Computed values

compound & space group & case & theory & remark & result \\
\hline
molybdenum & Im-3m & (100) cleavage with Cr replacing Mo atoms at the fracture plane, chromium sheet concentration 2.52/nm², equivalent to 1 in every 4 primitive planar cells, neutral supercell, split at an interlayer distance of 1.58 Å & r²SCAN+rVV10 on r²SCAN geometries & not checked against measurements; r2SCAN probably overstates the clean faces' magnetism & change in unrelaxed cleavage energy per Cr atom with respect to the pristine crystal -1.35 eV; σ_max of the rigid traction–separation curve (estimated at the r²SCAN peak position) 42.0 GPa; relative shift of the maximum traction from the pure-crystal value, estimated at the opening of maximum traction in r2SCAN -5.9 % \\
SiH(GeH3)2-GeH3 + OH⁻ + N(CH3)4⁺ reaction (aqueous, Si-Ge cleavage, SiGe cluster model) & - & 3 extra explicit H2O, [preassociated etchant] = 1 M, associative mechanism & r²SCAN-D4/SMD//B3LYP-D4 & this method missed its lab check & Gibbs free energy of the reactant complex relative to the separated reactants at 25 °C 30.1 kJ/mol; free energy of the Si–O bond-forming transition state TS1 relative to the isolated reactants at 25 °C 51.6 kJ/mol; Gibbs free energy of the first intermediate (adduct) relative to the separated reactants at 25 °C 28.9 kJ/mol; Gibbs free energy change at 25 °C from the separated reactants to the second intermediate, with the bond broken and a new group bonded to the central atom 20.5 kJ/mol; Gibbs free energy change at 25 °C from the isolated reactants to the third transition state (transfer of hydrogen) 19.3 kJ/mol; Gibbs free energy of the product complex relative to the separated reactants at 25 °C -43.8 kJ/mol \\
cubic boron arsenide & - & Si_B–H_i center, charge 0, C3v symmetry, local vibrational mode: the 3rd highest of 4, mostly of atoms other than the defect's H, 2-fold degenerate, in a phonon gap & r2SCAN meta-GGA & - & kinetic energy fraction of the mode localized on a Si neighbor at 1.53 Å from the defect H 0.80; fraction of the mode's kinetic energy on a nearby As atom (largest contribution among 3 such atoms) 0.06; normalized kinetic energy distribution (KED) weight of the As atom contributing 2nd most to the mode out of 3 nearby 0.06; mode kinetic energy fraction on the 3rd-largest contributor of 3 nearby As atoms 0.06 \\
bare monoclinic HfO2(-111) & - & F atom (bonded to Hf of the surface) of reacted hexafluorobutadiene (split into C4F5 (on Hf and O) and F (on Hf)), coverage 0.76 per nm² & PBEsol ΔSCF on r²SCAN+rVV10 geometries & not checked against measurements; other products may be lower & E_B(F 1s) minus E_B of F bonded to C in gaseous C4F6 (F–C 1.35 Å) -4.89 eV \\